- Al2AsP (space group P-4m2, no. 115), -1.5% uniaxial strain along [110]: PBE+D3(BJ) (remark: doubtful: it includes the strain energy of another functional's geometry) E_strained − E_unstrained -0.478 meV/atom
- MgCdPI (space group P3m1, no. 156), -1% biaxial strain in the (0001) plane: PET-OMAD-S+D3(BJ) (machine-learned potential) E_strained − E_unstrained 1.970 meV/atom, mean in-plane stress σ∥ (positive = tensile) -1.105 GPa
- Ti3AlC2 (space group P63/mmc), +1% biaxial strain in the (0001) plane, other dimensions held: PET-MAD-S 1.6 (machine-learned potential) E_strained − E_unstrained 3.195 meV/atom, mean in-plane stress σ∥ (positive = tensile) 3.966 GPa
- Ga5N2As3 (space group C2), -3% biaxial strain in the (100) plane: r2SCAN meta-GGA E_strained − E_unstrained 19.75 meV/atom, mean in-plane stress σ∥ (positive = tensile) -6.150 GPa